According to MS0, Ni3PdSi8 in Pm-3m has a V/N of 13.8 Å3/atom.

At the GFN1-xTB (tight binding) level, trigonal ordered Sn0.5Ge0.5 in P-3m1 (under 2 GPa pressure) shows a V/N of 27.6 Å3/atom.

At the PBEsol level, monoclinic BaCuBiSe3 in P2_1/m shows a V/N of 27.2 Å3/atom.

According to LDA, MgYZn2Hg in I-4m2 has a V/N of 19.1 Å3/atom.